We ran r2SCAN on Re3B (Cmcm) (r2SCAN structure, axes a < c < b) and found that its ballistic conductance per unit area across the (001) plane is 0.830 ×10¹⁵ S/m², its ballistic conductance per unit area across the (100) plane is 0.920 ×10¹⁵ S/m², its ballistic conductance per unit area across the (010) plane is 0.536 ×10¹⁵ S/m², its ballistic conductance per unit area across the (110) plane is 0.899 ×10¹⁵ S/m², its ballistic conductance per unit area across the (101) plane is 0.935 ×10¹⁵ S/m² and its ballistic conductance per unit area across the (011) plane is 0.770 ×10¹⁵ S/m². We ran r2SCAN on YAu (Cmcm, orthorhombic) (r2SCAN-relaxed structure, a < c < b) and found that its ballistic conductance per unit area across the (111) plane is 0.505 ×10¹⁵ S/m². When Ca₃Tl₅ (Cmcm, orthorhombic) (r2SCAN-optimized geometry with lattice parameters b < a < c) is calculated with PBEsol, the ballistic conductance per unit area across the (001) plane is 0.300 ×10¹⁵ S/m², the ballistic conductance per unit area across the (100) plane is 0.299 ×10¹⁵ S/m², the ballistic conductance per unit area across the (010) plane is 0.266 ×10¹⁵ S/m², the ballistic conductance per unit area across the (110) plane is 0.296 ×10¹⁵ S/m², the ballistic conductance per unit area across the (101) plane is 0.298 ×10¹⁵ S/m² and the ballistic conductance per unit area across the (011) plane is 0.290 ×10¹⁵ S/m². When Li₂AuTl (F-43m, cubic) (after r2SCAN structural relaxation) is calculated with HSE06 (remark: the lattice has imaginary phonons at 295 K in one or more functionals), the ballistic conductance per unit area across the (001) plane is 0.719 ×10¹⁵ S/m², the ballistic conductance per unit area across the (110) plane is 0.706 ×10¹⁵ S/m² and the ballistic conductance per unit area across the (111) plane is 0.722 ×10¹⁵ S/m². When Nb₃Be₂ (P4/mbm, tetragonal) is calculated with TASK (remark: not checked against measurements), the ballistic conductance per unit area across the (001) plane is 0.892 ×10¹⁵ S/m², the ballistic conductance per unit area across the (100) plane is 0.742 ×10¹⁵ S/m², the ballistic conductance per unit area across the (110) plane is 0.686 ×10¹⁵ S/m², the ballistic conductance per unit area across the (101) plane is 0.877 ×10¹⁵ S/m², the ballistic conductance per unit area across the (111) plane is 0.855 ×10¹⁵ S/m² and the average Sharvin conductance per unit area over all plane orientations is 0.794 ×10¹⁵ S/m². We ran RPBE on hexagonal tungsten monocarbide (P-6m2, hexagonal) (remark: not checked against measurements) and found that its ballistic conductance per unit area across the (0001) plane is 0.231 ×10¹⁵ S/m², its ballistic conductance per unit area across the (10-10) plane is 0.277 ×10¹⁵ S/m², its ballistic conductance per unit area across the (11-20) plane is 0.277 ×10¹⁵ S/m², its ballistic conductance per unit area across the (10-11) plane is 0.281 ×10¹⁵ S/m² and its average Sharvin conductance per unit area over all plane orientations is 0.276 ×10¹⁵ S/m². When Hf₂Zn (I4/mmm, tetragonal) (after r2SCAN structural relaxation) is calculated with r2SCAN, the ballistic conductance per unit area across the (001) plane is 0.403 ×10¹⁵ S/m², the ballistic conductance per unit area across the (100) plane is 0.654 ×10¹⁵ S/m², the ballistic conductance per unit area across the (110) plane is 0.650 ×10¹⁵ S/m², the ballistic conductance per unit area across the (101) plane is 0.643 ×10¹⁵ S/m² and the ballistic conductance per unit area across the (111) plane is 0.646 ×10¹⁵ S/m². We ran HSE06 on HfCuSi₂ (P4/nmm, tetragonal) (after r2SCAN structural relaxation) and found that its ballistic conductance per unit area across the (001) plane is 0.400 ×10¹⁵ S/m², its ballistic conductance per unit area across the (100) plane is 0.570 ×10¹⁵ S/m², its ballistic conductance per unit area across the (110) plane is 0.523 ×10¹⁵ S/m², its ballistic conductance per unit area across the (101) plane is 0.559 ×10¹⁵ S/m² and its ballistic conductance per unit area across the (111) plane is 0.524 ×10¹⁵ S/m². We ran r2SCAN on BaCu₂Ga (R-3m, rhombohedral) (after r2SCAN structural relaxation) and found that its ballistic conductance per unit area across the (0001) plane is 0.189 ×10¹⁵ S/m², its ballistic conductance per unit area across the (10-10) plane is 0.629 ×10¹⁵ S/m², its ballistic conductance per unit area across the (11-20) plane is 0.609 ×10¹⁵ S/m² and its ballistic conductance per unit area across the (10-11) plane is 0.619 ×10¹⁵ S/m². We ran PBEsol on L10 CuAu (P4/mmm) (remark: not checked against measurements; the lattice has imaginary phonons at 295 K in one or more functionals) and found that its ballistic conductance per unit area across the (001) plane is 0.876 ×10¹⁵ S/m², its ballistic conductance per unit area across the (100) plane is 0.953 ×10¹⁵ S/m², its ballistic conductance per unit area across the (110) plane is 0.893 ×10¹⁵ S/m², its ballistic conductance per unit area across the (101) plane is 0.887 ×10¹⁵ S/m², its ballistic conductance per unit area across the (111) plane is 0.920 ×10¹⁵ S/m² and its average Sharvin conductance per unit area over all plane orientations is 0.909 ×10¹⁵ S/m². We ran PBEsol on Sc2RuIn (P4/mmm) (r2SCAN structure) and found that its ballistic conductance per unit area across the (001) plane is 0.489 ×10¹⁵ S/m², its ballistic conductance per unit area across the (100) plane is 0.318 ×10¹⁵ S/m², its ballistic conductance per unit area across the (110) plane is 0.361 ×10¹⁵ S/m², its ballistic conductance per unit area across the (101) plane is 0.394 ×10¹⁵ S/m² and its ballistic conductance per unit area across the (111) plane is 0.400 ×10¹⁵ S/m². When Na₂HgPb (Cmcm, orthorhombic) (DFT structure at the r2SCAN level, a axis longest and c shortest) is calculated with PBEsol, the ballistic conductance per unit area across the (111) plane is 0.195 ×10¹⁵ S/m². We ran HSE06 on BaGa4 (I4/mmm) (r2SCAN structure) and found that its ballistic conductance per unit area across the (001) plane is 0.253 ×10¹⁵ S/m², its ballistic conductance per unit area across the (100) plane is 0.416 ×10¹⁵ S/m², its ballistic conductance per unit area across the (110) plane is 0.369 ×10¹⁵ S/m², its ballistic conductance per unit area across the (101) plane is 0.400 ×10¹⁵ S/m² and its ballistic conductance per unit area across the (111) plane is 0.364 ×10¹⁵ S/m². When bcc caesium (after r2SCAN structural relaxation) is calculated with HSE06, the ballistic conductance per unit area across the (001) plane is 0.241 ×10¹⁵ S/m², the ballistic conductance per unit area across the (110) plane is 0.236 ×10¹⁵ S/m² and the ballistic conductance per unit area across the (111) plane is 0.243 ×10¹⁵ S/m². We ran r2SCAN on ThCr2Si2-type BaRh₂As₂ (I4/mmm, tetragonal) (after r2SCAN structural relaxation) and found that its ballistic conductance per unit area across the (001) plane is 0.432 ×10¹⁵ S/m², its ballistic conductance per unit area across the (100) plane is 0.511 ×10¹⁵ S/m², its ballistic conductance per unit area across the (110) plane is 0.539 ×10¹⁵ S/m², its ballistic conductance per unit area across the (101) plane is 0.516 ×10¹⁵ S/m² and its ballistic conductance per unit area across the (111) plane is 0.540 ×10¹⁵ S/m². We ran LAK on SrAuCd (Pnma, orthorhombic) (r2SCAN-optimized geometry with lattice parameters b < a < c) and found that its ballistic conductance per unit area across the (111) plane is 0.434 ×10¹⁵ S/m². When LuPdIn (P-62m, hexagonal) (after r2SCAN structural relaxation) is calculated with PBEsol, the ballistic conductance per unit area across the (0001) plane is 0.627 ×10¹⁵ S/m², the ballistic conductance per unit area across the (10-10) plane is 0.358 ×10¹⁵ S/m², the ballistic conductance per unit area across the (11-20) plane is 0.366 ×10¹⁵ S/m² and the ballistic conductance per unit area across the (10-11) plane is 0.617 ×10¹⁵ S/m². When Zr₅Sn₄ (P6₃/mcm, hexagonal) (after r2SCAN structural relaxation) is calculated with r2SCAN, the ballistic conductance per unit area across the (0001) plane is 0.408 ×10¹⁵ S/m², the ballistic conductance per unit area across the (10-10) plane is 0.245 ×10¹⁵ S/m², the ballistic conductance per unit area across the (11-20) plane is 0.248 ×10¹⁵ S/m² and the ballistic conductance per unit area across the (10-11) plane is 0.371 ×10¹⁵ S/m². When L12 LaTl3 (Pm-3m) (r2SCAN structure) is calculated with PBEsol, the ballistic conductance per unit area across the (001) plane is 0.560 ×10¹⁵ S/m², the ballistic conductance per unit area across the (110) plane is 0.567 ×10¹⁵ S/m² and the ballistic conductance per unit area across the (111) plane is 0.556 ×10¹⁵ S/m². When Hf₅Pd₉P₇ (Amm2, orthorhombic) (r2SCAN-relaxed structure, a < c < b) is calculated with PBEsol, the ballistic conductance per unit area across the (001) plane is 0.146 ×10¹⁵ S/m², the ballistic conductance per unit area across the (100) plane is 0.141 ×10¹⁵ S/m², the ballistic conductance per unit area across the (010) plane is 0.0849 ×10¹⁵ S/m², the ballistic conductance per unit area across the (110) plane is 0.140 ×10¹⁵ S/m², the ballistic conductance per unit area across the (101) plane is 0.155 ×10¹⁵ S/m² and the ballistic conductance per unit area across the (011) plane is 0.145 ×10¹⁵ S/m². We ran HSE06 on Ba2Bi (I4/mmm) (r2SCAN structure) (remark: without dispersion, so weakly bound layers or chains may lie too far apart) and found that its ballistic conductance per unit area across the (001) plane is 0.0277 ×10¹⁵ S/m², its ballistic conductance per unit area across the (100) plane is 0.150 ×10¹⁵ S/m², its ballistic conductance per unit area across the (110) plane is 0.137 ×10¹⁵ S/m², its ballistic conductance per unit area across the (101) plane is 0.144 ×10¹⁵ S/m² and its ballistic conductance per unit area across the (111) plane is 0.135 ×10¹⁵ S/m². When LiNi₂Sn (Fm-3m, cubic) (after r2SCAN structural relaxation) is calculated with r²SCAN + SOC (remark: the lattice has imaginary phonons at 295 K in one or more functionals), the ballistic conductance per unit area across the (001) plane is 0.999 ×10¹⁵ S/m², the ballistic conductance per unit area across the (110) plane is 1.01 ×10¹⁵ S/m² and the ballistic conductance per unit area across the (111) plane is 1.04 ×10¹⁵ S/m². When NaCu₄S₄ (P-3m1, trigonal) (after r2SCAN structural relaxation) is calculated with PBEsol, the ballistic conductance per unit area across the (0001) plane is 0.0216 ×10¹⁵ S/m², the ballistic conductance per unit area across the (10-10) plane is 0.340 ×10¹⁵ S/m², the ballistic conductance per unit area across the (11-20) plane is 0.340 ×10¹⁵ S/m² and the ballistic conductance per unit area across the (10-11) plane is 0.329 ×10¹⁵ S/m². We ran LAK on HfPtGa (P-62c, hexagonal) (after r2SCAN structural relaxation) and found that its ballistic conductance per unit area across the (0001) plane is 0.299 ×10¹⁵ S/m², its ballistic conductance per unit area across the (10-10) plane is 0.113 ×10¹⁵ S/m², its ballistic conductance per unit area across the (11-20) plane is 0.117 ×10¹⁵ S/m² and its ballistic conductance per unit area across the (10-11) plane is 0.214 ×10¹⁵ S/m². When ZrAs2 (Pnma) (r2SCAN structure, axes b < a < c) is calculated with HSE06, the ballistic conductance per unit area across the (111) plane is 0.0944 ×10¹⁵ S/m². When hafnium diantimonide (P4/nmm, tetragonal) (after r2SCAN structural relaxation) is calculated with HSE06, the ballistic conductance per unit area across the (001) plane is 0.192 ×10¹⁵ S/m², the ballistic conductance per unit area across the (100) plane is 0.485 ×10¹⁵ S/m², the ballistic conductance per unit area across the (110) plane is 0.436 ×10¹⁵ S/m², the ballistic conductance per unit area across the (101) plane is 0.446 ×10¹⁵ S/m² and the ballistic conductance per unit area across the (111) plane is 0.422 ×10¹⁵ S/m². When lanthanum diiodide (I4/mmm, tetragonal) (after r2SCAN structural relaxation) is calculated with LAK (remark: without dispersion, so weakly bound layers or chains may lie too far apart), the ballistic conductance per unit area across the (001) plane is 0.0340 ×10¹⁵ S/m², the ballistic conductance per unit area across the (100) plane is 0.213 ×10¹⁵ S/m², the ballistic conductance per unit area across the (110) plane is 0.240 ×10¹⁵ S/m², the ballistic conductance per unit area across the (101) plane is 0.206 ×10¹⁵ S/m² and the ballistic conductance per unit area across the (111) plane is 0.236 ×10¹⁵ S/m². When Y₆Pt₁₃Ga₄ (Im-3m, cubic) (after r2SCAN structural relaxation) is calculated with PBEsol, the ballistic conductance per unit area across the (001) plane is 0.242 ×10¹⁵ S/m², the ballistic conductance per unit area across the (110) plane is 0.243 ×10¹⁵ S/m² and the ballistic conductance per unit area across the (111) plane is 0.245 ×10¹⁵ S/m². We ran PBEsol on TiCr2 (Fd-3m) (remark: not checked against measurements) and found that its ballistic conductance per unit area across the (001) plane is 0.614 ×10¹⁵ S/m², its ballistic conductance per unit area across the (110) plane is 0.623 ×10¹⁵ S/m², its ballistic conductance per unit area across the (111) plane is 0.617 ×10¹⁵ S/m² and its average Sharvin conductance per unit area over all plane orientations is 0.622 ×10¹⁵ S/m². When Ca₂Zn₃Sn₆ (Cmcm, orthorhombic) (geometry optimized at the r²SCAN level, axis convention c < a < b) is calculated with r2SCAN, the ballistic conductance per unit area across the (111) plane is 0.254 ×10¹⁵ S/m². When HfRuSi (Ima2, orthorhombic) (geometry optimized at the r²SCAN level, axis convention c < a < b) is calculated with PBEsol, the ballistic conductance per unit area across the (001) plane is 0.149 ×10¹⁵ S/m², the ballistic conductance per unit area across the (100) plane is 0.414 ×10¹⁵ S/m², the ballistic conductance per unit area across the (010) plane is 0.127 ×10¹⁵ S/m², the ballistic conductance per unit area across the (110) plane is 0.366 ×10¹⁵ S/m², the ballistic conductance per unit area across the (101) plane is 0.309 ×10¹⁵ S/m² and the ballistic conductance per unit area across the (011) plane is 0.152 ×10¹⁵ S/m². We ran LAK on LiSrGe2 (Pnma) (r2SCAN structure, axes b < a < c) and found that its ballistic conductance per unit area across the (001) plane is 0.103 ×10¹⁵ S/m², its ballistic conductance per unit area across the (100) plane is 0.280 ×10¹⁵ S/m², its ballistic conductance per unit area across the (010) plane is 0.309 ×10¹⁵ S/m², its ballistic conductance per unit area across the (110) plane is 0.282 ×10¹⁵ S/m², its ballistic conductance per unit area across the (101) plane is 0.244 ×10¹⁵ S/m² and its ballistic conductance per unit area across the (011) plane is 0.290 ×10¹⁵ S/m².